DFT results

Q: What does HSE06@PBE give for TaNbO5 (space group P2/m) (at 20 GPa)?
A: The computed E$_{g}$ (direct) is 4.875 eV.

Task: estimate the PET-OMat-S (machine-learned potential) result for AuCoCu$_{2}$Sn$_{4}$ (space group P3m1) (uniaxially strained by -2% along [11$\bar{2}$0]).
Answer: elastic strain energy 1.235 meV per atom and uniaxial stress σ (positive in tension) -0.992 GPa